Computed values

Q: What does binary-encounter-Bethe (BEB) theory on Hartree-Fock orbitals with an ωB97M-V threshold give for gaseous Sc(OH)2 (name: dihydroxoscandium) (remark: not checked against measurements; Hartree-Fock's electronic state may differ from DFT's)?
A: The 50 eV total electron ionisation (EI) cross-section is 7.18 Å², the 70 eV total electron ionisation (EI) cross-section is 7.58 Å², the 100 eV total electron ionisation (EI) cross-section is 7.48 Å², the 200 eV total electron ionisation (EI) cross-section is 6.15 Å², the 500 eV total electron ionisation (EI) cross-section is 3.75 Å² and the 1000 eV total electron ionisation (EI) cross-section is 2.32 Å².